According to DFT-r2SCAN, TlGeRuO6 (P312) has a ΔE<sub>f</sub> of -1.24 eV per atom.

At the DFT-r2SCAN level, Pb<sub>2</sub>RhF<sub>7</sub> (P2<sub>1</sub>/c, no. 14) shows a Pb 6s electron count per atom (filled states) of 1.9, a barycentre of the filled part of the Pb 6s band referenced to the valence band edge E<sub>v</sub> of -5.61 eV, a Pb 6p electron count per atom (filled states) of 0.6, a barycentre of the filled part of the Pb 6p band referenced to the valence band edge E<sub>v</sub> of -4.70 eV, a Rh 4d electron count per atom (filled states) of 7.1 and a barycentre of the filled part of the Rh 4d band referenced to the valence band edge E<sub>v</sub> of -1.88 eV.

At the DFT-HSE06 level, Ti<sub>2</sub>FeNiBi<sub>2</sub> (I-42d, no. 122) shows a calculated band-gap energy of 0.00 eV.

According to r2SCAN+rVV10, La<sub>2</sub>NiBi (Pnma, no. 62) has a La 5d electron count per atom (filled states) of 2.2, a La 5d-band center vs. E<sub>F</sub> (occupied states) of -1.99 eV, a La 4f electron count per atom (filled states) of 0.2, a La 4f-band center vs. E<sub>F</sub> (occupied states) of -1.58 eV, a Ni 3d electron count per atom (filled states) of 8.8 and a Ni 3d-band center vs. E<sub>F</sub> (occupied states) of -1.83 eV.

According to DFT-r2SCAN, LaSc<sub>3</sub>Ni<sub>8</sub> (P3m1, no. 156) has a La-site V<sub>zz</sub> of -1.43 ×10²¹ V/m², an EFG asymmetry parameter η at the La site of 0.00, an absolute value of the nuclear quadrupole coupling constant of lanthanum of 7.11 MHz and a position of the highest-frequency peak in the lanthanum NQR spectrum of 1.52 MHz.

According to DFT-r2SCAN, SrFe<sub>2</sub>OS<sub>2</sub> (Pmmn, no. 59) has a mean Bader effective charge Q<sub>B</sub> of Sr of 1.58 e, a mean Bader effective charge Q<sub>B</sub> of Fe of 1.07 e, a mean Bader effective charge Q<sub>B</sub> of O of -1.32 e and a mean Bader effective charge Q<sub>B</sub> of S of -1.20 e.

At the DFT-r2SCAN level, VPd<sub>14</sub>Al (P4/mmm, no. 123) shows a ρλ product along the least favorable axis of 13.1 ×10⁻¹⁶ Ω m² and a charge-current spin polarization P<sub>j</sub> of -10 %.

At the DFT-r2SCAN level, Nb<sub>3</sub>V<sub>8</sub>Pt (R3m, no. 160) shows an unscreened free-electron (Drude) plasma energy of 3.04 eV, a minimum principal-axis bare plasma energy ħω_p,min of 2.79 eV, a ħω of the lowest plasmon of 11.01 eV, a plasmonic quality factor −ε<sub>1</sub>/ε<sub>2</sub> at 633 nm of 0.03, a solar absorptivity of the opaque material of 37 % and a visible light transmittance of a 10 nm film of 14 %.

According to DFT-r2SCAN, Au<sub>3</sub>P (Pmmn, no. 59) has a P-site V<sub>zz</sub> of 3.76 ×10²¹ V/m² and an EFG asymmetry parameter η at the P site of 0.85.

At the DFT-r2SCAN level, HoAlGe (Cmcm, no. 63) shows an elastic modulus c<sub>11</sub> of 178 GPa, an elastic modulus c<sub>12</sub> of 62.5 GPa, an elastic modulus c<sub>13</sub> of 33.5 GPa, an elastic modulus c<sub>22</sub> of 157 GPa, an elastic modulus c<sub>23</sub> of 41.4 GPa and an elastic modulus c<sub>33</sub> of 210 GPa.

At the r2SCAN+rVV10 level, C5H11Cl2O3V (P-1) shows a mean Bader effective charge Q<sub>B</sub> of V of 2.14 e, a mean Bader effective charge Q<sub>B</sub> of H of 0.04 e, a mean Bader effective charge Q<sub>B</sub> of C of 0.27 e, a mean Bader effective charge Q<sub>B</sub> of O of -0.94 e and a mean Bader effective charge Q<sub>B</sub> of Cl of -0.57 e.

At the DFT-r2SCAN level, Mg<sub>2</sub>NiCu<sub>4</sub>Zn (P4/mmm, no. 123) shows a NN Mg–Cu separation of 2.59 Å, a NN Ni–Cu separation of 2.59 Å and a NN Cu–Zn separation of 2.64 Å.